Compound  Space group  Case  Theory  Remark  A_dip(⁴⁷Ti) (A∥ = A_iso + 2A_dip) [MHz]
rutile titanium(IV) oxide  P4_2/mnm, tetragonal  Ta-for-Ti substitution, charge 0, spin 1/2, about C2v symmetry, nucleus: Ti with 6 O at 1.86 to 2.03 Å, 2.86 Å from the atom with the most spin, the lower in isotropic coupling's size of 2 such  hybrid DFT (HSE06)  hardly checked against measurements for such a metal; the defect's images may have set the spin's place; the orbital term is left out, and may be large  -1.02
4H-carborundum  -  H interstitial defect adjacent to a Ti-for-Si substitution, 4H polytype, charge 0, spin 1/2, on the quasi-cubic site of Si, about Cs symmetry, nucleus: Ti with 1 H at 1.78 Å and 5 C at 1.98 to 2.55 Å, part of the defect and with the most spin  DD-PBE0 on HSE06 geometries  transition-metal guests' couplings missed their lab check; this charge is never the stable one; the orbital term is left out, and may be large  11.9